DFT results

formula  symmetry  functional  nearest neighbours (C–H) [Å]  nearest neighbours (C–C) [Å]  nearest neighbours (C–O) [Å]  nearest neighbours (P–F) [Å]  nearest neighbours (C–S) [Å]
C$_{20}$H$_{20}$F$_{6}$O$_{4}$PS$_{12}$  P$\bar{1}$, No. 2  r²SCAN+rVV10  1.09  1.36  1.39  1.62  1.73